We ran BEEF-vdW on Cd3 Ir2 (P3̄m1) (cell parameters taken from Ir₂In₃) and found that its near-Fermi-level density of states (DOS, window half-width ≈ 0.2 eV) is 0.741 states/eV per atom.

We ran PET-OMat-S (machine-learned potential) on Cu3 Mg5 (Cmmm) and found that its frequency of the lowest Γ-point optical mode (negative values denote imaginary frequencies) is 50.02 cm^-1.

When Al1 Hg2 K1 S4 (I222) (P = 0.5 GPa) is calculated with DFT-HSE06, the theoretical minimum vertical band gap is 2.984 eV.

We ran DFT-HSE06 on Hf1 Ru3 Ta2 (P4/mmm) (cell parameters taken from HfZr₂Ru₃) and found that its theoretical energy gap is 0.00 eV.

When Hf2 Pt1 Si2 (Immm) is calculated with SevenNet-0 (machine-learned potential) (remark: without LO-TO splitting), the top zone-centre optical mode is 441 cm^-1.

We ran DFT-HSE06 on Ge1 Hg2 Te4 (I4̄) (under +1.12% shear between [001] and [100]) and found that its frequency of the lowest Γ-point optical mode (negative values denote imaginary frequencies) is 34.85 cm^-1.

When Cs2LiIrO6 (Fm-3m) is calculated with DFT-r2SCAN, the electron band mass is 0.99 m₀.

When nickel thiogallate (NiGa₂S₄) (C2/m) is calculated with rVV10, the a-axis lattice constant is 6.361 Å, the lattice parameter b is 3.671 Å, the c lattice constant is 12.06 Å, the density is 3.847 g cm⁻³, the average nearest-neighbor distance ⟨dNN⟩ is 2.304 Å and the interaxial angle β in the conventional cell is 90.03 °.

When Co2 Fe3 Ni1 (Cmmm) is calculated with PET-OMat-S (machine-learned potential), the bulk modulus is 171 GPa.

When B2 Cu1 Ti2 (P4/mbm) is calculated with optB86b-vdW, the near-Fermi-level density of states (DOS, window half-width ≈ 0.2 eV) is 0.559 states/eV per atom.

When Fr2 S2 Se1 (Cmc2₁) is calculated with DFT-r2SCAN, the mean atomic volume is 37.7 Å³ per atom.

When trilithium niobate (Li₃NbO₄) (I4/mmm) (P = 3 GPa) is calculated with HISS+SOC, the theoretical energy gap is 3.31 eV.